Formula; Theory; Remark; Terrace hopping rate per path at 25 °C [s⁻¹]; Terrace hopping rate per path at 100 °C [s⁻¹]; Terrace hopping rate per path at 250 °C [s⁻¹]; Terrace hopping rate per path at 400 °C [s⁻¹]
a single Ru adatom at a close-packed step of Au(100); transition-state theory on r2SCAN+rVV10; "this method missed its lab check on barriers; the adatom is metastable, as it's lower once it enters or rearranges the surface"; 2.2e-05; 0.064; 580; 90000